Calculated properties

| Formula | Space group | Case | Functional | Remark | Result |
|---|---|---|---|---|---|
| reaction Ru(tmm)(CO)3* + O* → Ru(CH2C(CH)CH2)(CO)3* + OH* on Ru(10-15) precovered with 8.9 O per nm² | - | 1.69 nm² cell, tmm: trimethylenemethane | RPBE//rev-vdW-DF2 | the layer rearranges into a higher form than its reference, and a lower one may exist; an adsorbed state may be short-lived; the layer rearranges into a lower form than its reference; the layer has a lower arrangement that the search missed; the barrier may be far too high, as the path may not begin at the reactant's lowest pose; the search may have missed a lower arrangement of the layer | activation barrier from reactants adsorbed at infinite separation 1.60 eV |
| (101) surface of α-cristobalite SiO₂ with 4.9 Q³ silanols per nm² | - | reaction O-H* + SnMe4 → O-SnMe3* + CH4 (first ligand exchange), slab area 1.63 nm² per cell | HSE06-D3(BJ)//r2SCAN+rVV10 with a ωB97M-V cluster correction | not checked against measurements | energy change on reactant adsorption (adsorbed minus separated) -0.55 eV; final-state energy with the by-product desorbed, referenced to the isolated reactants -1.34 eV; net energy change for adsorption plus surface reaction, starting from separated reactants and excluding product desorption -1.49 eV; ΔE for desorption of the volatile product 0.15 eV |
| alpha-Al2O3 | R-3c | F on O's site next to Zn on Al's site, charge -1, spin 1/2, about C1 symmetry, nucleus: Al with 6 O at 1.85 to 1.98 Å, 4.71 Å from the atom with the most spin | DD-PBE0 on HSE06 geometries | this charge is never the stable one | ²⁷Al nuclear quadrupole coupling constant (NQCC) 2.18 MHz; local spin population from Voronoi analysis 0.009 electrons |
| NiSi (nickel monosilicide) | Pnma, orthorhombic | bismuth diffusion by exchange with a vacancy, Si sublattice, paired with V_Si, lattice parameters b < a < c | r2SCAN meta-GGA | this method missed its lab check | activation energy of diffusion at a fixed vacancy concentration 0.76 eV |
| In-Ga-Zn oxide (amorphous, 2:1:3 metal atomic ratio) | - | Zn atom (bonded to 4 O; 3.92 Å from the defect) at interstitial H (charge +1; as a hydroxyl; nearest metals In at 2.5 Å, In at 2.6 Å, Ga at 2.6 Å, Zn at 2.7 Å and In at 2.7 Å) | r2SCAN meta-GGA | such values missed their lab check; a learned potential made the glass | zinc-67 quadrupolar coupling C_Q 16.4 MHz; EFG tensor asymmetry 0.37 |
| GaN (gallium nitride) | - | calcium-boron pair (Ca_Ga–B_Ga), charge 0, spin 1/2, about Cs symmetry, nucleus: Ga with 4 N at 1.92 to 2.02 Å, 5.25 Å from the atom with the most spin, mean of 2 alike | PBEsol on HSE06 geometries | the isotropic part lacks core polarization | isotropic hyperfine parameter a(⁶⁹Ga) -10.0 MHz; axial hyperfine coupling constant b of ⁶⁹Ga (with A∥ = a + 2b) 0.77 MHz |
| acid dissociation [WOF(OH)₂(H₂O)₂] ⇌ [WOF(OH)₃]⁻ + H₂O + H⁺ in aqueous solution | - | - | PBE0-D3(BJ)/SMD//B3LYP-D4 with no outer waters and a literature proton hydration energy | the same calculation in ωB97M-V/SMD missed its lab check; the method's mean absolute error on like measurements is 4.1 log units | dissociation constant (pKa, 25 °C) 1.1 |
| amorphous Al2O3 on bixbyite In2O3(001) | - | In atom (bonded to 5 O at 2.06 to 2.22 Å and 1 Cl at 2.45 Å; bonded to the added Cl; 4.0 Å into the bixbyite In2O3 from the interface) at an O vacancy with added Cl (charge +1; 2.5 Å into the bixbyite In2O3 from the interface) in a stack | PBEsol ΔSCF on HSE06 geometries | atoms' shifts narrowly missed their lab check; one small model of the interface; includes a wider rearrangement of the stack | core-level In 3d binding-energy shift (relative to the mean line inside the bixbyite In2O3 without the defect) 0.50 eV; initial-state part of the In 3d shift (relative to the mean line inside the bixbyite In2O3 without the defect) 0.57 eV; final-state (screening) part of the In 3d shift (relative to the mean line inside the bixbyite In2O3 without the defect) -0.07 eV |
| GaN (wurtzite), Mg content 12.5% and Sn content 12.5% of cation sites | - | zero stress, single Ga₃₆Mg₆Sn₆N₄₈ SQS, monodomain state | DFT (PBEsol) | not checked against measurements | second-order elastic constant C11 299 GPa; second-order elastic constant C12 118 GPa; second-order elastic constant C13 90 GPa; second-order elastic constant C33 311 GPa; second-order elastic constant C44 79 GPa |
| the reaction Mo(cyclo[C(CH2)CHCHCHCHCH])(PhMe)* → Mo(PhMe)* + cyclo[C(CH2)CHCHCHCHCH]* on Mo(110) precovered with 9.1 O per nm² | - | 1.75 nm² cell | optB88-vdW//rev-vdW-DF2 | the same calculation in rev-vdW-DF2 missed its lab check on clean surfaces' barriers; the saddle has no imaginary mode on a rigid slab; the clean surface was searched harder than the layer; the saddle is mainly another motion than the bond's breaking; it binds differently on the clean surface; the clean surface's cell may differ in width | transition-state destabilisation relative to the clean surface, both energies referenced to the gas (positive = less stable) 1.83 eV |
| clean silicon (111)-2×2 with adatoms | - | band of the wag of SiH2 bonded to C and Si (mixed with the rock of CH3 bonded to Si; Si-C stretch of CH3 bonded to Si; one mode per cell) at the reacting site after the step SiH3CH3(g) → SiH2CH3* + H* (at an adatom and the nearest rest atom (bare Si and bare Si)), supercell cross-section 1.5 nm² | r2SCAN+rVV10 | not checked against measurements; the product may have lower forms | IR intensity per cell with the field normal to the surface 4.2 km/mol |
| reaction Ni(tmeda)Cl2(g) + 8/3 SiH3N(CH3)2(g) → NiSi2(s) + tmeda(g) + 2/3 SiHCl3(g) + 8/3 HN(CH3)2(g) + 7/3 H2(g) | - | tmeda: tetramethylethylenediamine | rev-vdW-DF2 | this method missed its lab check, putting depositions too far uphill | E_elec(products) − E_elec(reactants) -1.68 eV; free energy change of the reaction at 200 °C, 1 bar of each gas -3.50 eV; free energy change of the reaction at 300 °C, 1 bar of each gas -3.87 eV; free energy change of the reaction at 400 °C, 1 bar of each gas -4.24 eV |
| interstitial Ru in amorphous Ge₂As₃Se₅ | - | E_F = E_CBM − E_g/2 | r2SCAN meta-GGA | not checked against measurements; a learned potential made the glass; the guest binds to a flaw of the glass in some cells | equilibrium charge state 0.00 e |
| (001)-oriented ferroelectric Hf₀.₅Zr₀.₅O₂ film (Pca2_1) sandwiched between short-circuited ZrN(001) electrodes | - | 8 cation planes thick, ordered alloy, rock-salt ZrN strained to fit the film, abrupt single-domain model, polarization counted from cubic fluorite, polarized from bottom to top, with one O moved from the film's outermost layer into the electrode at the top interface, one per 53 Å², neutral cell | r2SCAN+rVV10 | this method missed its lab check | energy cost of moving the O atom from the film into the electrode 3.12 eV |
| perovskite SrTiO3 with 4 Ba for Sr in 8 formula units | - | one quasi-random cell, (111) film at -2% biaxial strain, space group Cc, pseudocubic axes a ≤ b ≤ c, single domain at 0 K and fixed strain | r2SCAN+rVV10 with PBEsol's Born charges and ε∞ | this method missed its lab check; functionals disagree on whether it's polar; for one orientation of the dopants; seems to include a switch that may be irreversible; the cell is polar, so this may be a frozen ferroelectric's response; omits the quantum motion that keeps real SrTiO3 non-polar | out-of-plane differential permittivity averaged over fields from −1 to +1 MV/cm 333; P_ind normal to the film (E = 1 MV/cm, stiffer sense) 8.40 μC/cm2; electrostatic energy density stored at 1 MV/cm in the dielectrically stiffer direction along the film normal 3.71 J/cm³ |
| fragmentation of gaseous Si(NiPr₂) into Si⁻ and NiPr₂ upon electron attachment | - | - | CCSD(T)//ωB97X-D3(BJ) | not checked against measurements | 0 K thermochemical threshold energy 2.48 eV |
| CdF₂ (111) surface | - | ligand transfer F* + AlCl(CH3)2 → Cl* + AlF(CH3)2, which hands Cl to a top Cd atom (originally bonded to 7 F), 1.50 nm^2 surface supercell | r2SCAN+rVV10 | this method missed its lab check on barriers; no saddle was found | reaction barrier with respect to the adsorbed reactant 1.07 eV |
| hydroxylated monoclinic HfO₂(1̄11) slab carrying 2.3 bridging and 2.3 terminal OH groups per square nanometer | - | band of the Hf-O stretch of O bonded to three Hf and Mo (mixed with the Hf-O stretch of O bonded to Hf and Mo; Mo-O stretch of O bonded to three Hf and Mo; one mode per cell) at the reacting site before the step O-H* + O-MoO2Cl* → (O)2MoO2* + HCl (earlier: MoO2Cl2 binds at O-H and loses Cl as HCl), supercell cross-section 1.3 nm² | r2SCAN+rVV10 | not checked against measurements; other bonds also changed, which the equation doesn't show; less sure, as it couples to atoms that were held | IR intensity per cell with the field normal to the surface 0.7 km/mol |
| first transition state in the aqueous cleavage of the Si-B bond of Si(OH)3-BH3⁻ (a cluster model of boron-doped silicon) by F⁻ | - | 3 further explicit waters, etchant at 1 mol/L, dissociative path; at this point: H transfer | B3LYP-D4/C-PCM | continuum solvation is poor at so high a charge | internuclear distance of the scissile Si–B bond to the leaving group 2.016 angstrom; magnitude of the imaginary frequency ν‡ 370 1/cm |
| interstitial H near SiO₂ on the (0001)/(000-1) faces of 4H-SiC, model 3 | - | d = 3.1 Å into a-SiO₂, interface 1 (4H-SiC Si face, (0001)), 1O bonded at charge +1, 1Si bonded at charge -1 | HISS | one site in one model; shallow levels aren't counted; its depth differs with its charge | trap charge state in equilibrium with E_F at E_v of 4H-SiC 1 e; stable defect charge in the n-type limit (E_F = E_CBM) of 4H-SiC -1 e |
| gas-phase dissociation SiF3(hmds)⁺ → SiF3 + hmds⁺ (rearranged) | - | hmds: bis(trimethylsilyl)amido | ωB97M-V//ωB97X-D3(BJ) | not checked against measurements | E_diss at 0 K 2.00 eV |
| ordered Hf₀.₅Zr₀.₅O₂ | Pc, monoclinic | sulfur substitutional on oxygen (S_O), on the O sublattice with 2 Hf and 1 Zr neighbours, average bond length 2.11 Å, total magnetization 1 μB for q = +3 and 0 μB for q = +2, in a metastable structure at q = +3 | r2SCAN meta-GGA | one charge is never the lowest (negative U); one charge would lose its carrier to a band; the host also self-traps holes; such energies were too low in their lab check | vertical optical ionization energy, hole to the valence band, initial charge state +3 0.87 eV |
| W (tungsten) | Im3̄m, cubic | substitutional Cr on the W site at the 1/2⟨111⟩ 71° mixed dislocation, Burgers vector b = 1/2⟨111⟩, ξ = ⟨111⟩, glide on (110), linear defect density of 1 per 8.2 Å | DFT (PBEsol) | the same calculation in r2SCAN missed its lab check | dislocation binding energy E_b (E_b > 0 means attraction) 0.94 eV |
| the aqueous conversion of [Ba(C5H7O2)(H2O)7]⁺ (distorted capped square antiprismatic, singlet, ligand bound by 2 carbonyl O) to [Ba(C5H7O2)(H2O)5]⁺ (pentagonal bipyramidal, singlet, ligand bound by 2 carbonyl O) | - | balanced by liquid water; ligand, in any protonation state: acetylacetonate | PBE0-D3(BJ)/SMD//B3LYP-D4 with no outer waters | not checked against measurements | standard free energy change ΔG° at 25 °C -8.7 kJ/mol |
| pristine m-ZrO₂(001) | - | ordered monolayer of the sulfonic acid C4H10O3S (R-SO3H → RSO3* + H*, R = butyl, H* on a surface anion), molecules packed at 3.73 per nm², 1 to a cell | rev-vdW-DF2 | this kind of calculation missed its lab check | monolayer height, measured from the uncoated surface's highest atom to the molecules' highest atom with H omitted 5.6 angstrom |
| gaseous GeCl2(NH2) | - | name: amidodichlorogermanium | G0W0@ωB97X-D3(BJ)//ωB97X-D3(BJ) | not checked against measurements | BE of occupied level 7 (levels counted from the highest, degeneracies grouped) 13.0 eV; BE of occupied level 8 (levels counted from the highest, degeneracies grouped) 13.3 eV; BE of occupied level 9 (levels counted from the highest, degeneracies grouped) 13.7 eV; BE of occupied level 10 (levels counted from the highest, degeneracies grouped) 14.1 eV; BE of occupied level 11 (levels counted from the highest, degeneracies grouped) 14.5 eV; BE of occupied level 12 (levels counted from the highest, degeneracies grouped) 17.5 eV |
| anatase TiO2 | I41/amd | vanadium (V, which isn't a vacancy) on Ti's site, net spin 1 μB at charge +2 and 0 μB at charge +1 | HISS | the same atoms are lower as another defect; such barriers missed their lab check, and real ones can be far lower | height of the crossing point above the initial-state minimum in the configuration coordinate diagram, electron capture at q = +2 0.43 eV; electron capture barrier from Marcus theory (initial charge state +2) 0.43 eV |
| reaction AlH(Cp)* → Al(Cp)* + H* on Al/Ru-terminated RuAl(110) | - | - | optB88-vdW//rev-vdW-DF2 | this method puts whole depositions too far uphill; an adsorbate's ring lies on the surface, and has nearly left its metal | surface reaction energy ΔE, each adsorbate in its own cell 0.10 eV |
| Si₀.₅Ge₀.₅(001)/SiO₂ interface with Si₀.₅Ge₀.₅ pseudomorphically strained to Si | - | Si dangling bond (backed by two Si and one Ge, a centre of the Pb family) with N in place of the Si near the interface, d_int = 0.9 Å (in Si₀.₅Ge₀.₅, from interface #1) | r2SCAN meta-GGA | one site in one model; not checked against measurements | passivation reaction energy (negative if exothermic) exchanging atoms with N2 molecules and Si (Fermi level at mid-gap of Si0.5Ge0.5) -1.57 eV |
| amorphous In-Ga-Zn oxide (In:Ga:Zn = 5:1:6) | - | O atom (bonded to 1 Ga and 3 Zn; 2.48 Å from the defect) at interstitial H (charge -1; as H on metal; nearest metals Zn at 1.6 Å, Zn at 1.9 Å, In at 2.0 Å, Zn at 2.2 Å and In at 3.4 Å) | HSE06 on r2SCAN geometries | such values missed their lab check; a learned potential made the glass; usually not the lowest form at this charge; the sign means little, as η is near 1 | ¹⁷O C_Q 2.62 MHz |
| amorphous Ga-Zn mixed oxide with a molar Ga-to-Zn ratio of 5:1 | - | Ga atom (bonded to 4 O; to 5 O without the defect; 2.42 Å from the defect) at an O vacancy (charge +2; the missing O was bonded to 2 Ga and 2 Zn; nearest metals Ga at 2.2 Å, Ga at 2.4 Å, Zn at 2.5 Å, Zn at 2.8 Å and Ga at 3.4 Å) | HSE06 on r2SCAN geometries | such values missed their lab check; a learned potential made the glass | ⁷¹Ga quadrupolar coupling constant C_Q 25.1 MHz |
| clean C54-TiSi₂(001) | - | F atom (in F4Ta; bonded to Ta, and to Ti of the surface; one of 2 alike) of reacted TaF5 (split into F4Ta (on Si and Ti) and F (on Ti)), at a coverage of 0.64/nm² | RPBE ΔSCF on r2SCAN+rVV10 geometries | not checked against measurements; the thin slab distorts; the surface is metastable, as it has a lower form; other products may be lower | ΔE_B(F 1s) + Φ(adsorbate-free surface), relative to the average over 5 F bonded to Ta in gaseous TaF₅ -4.08 eV |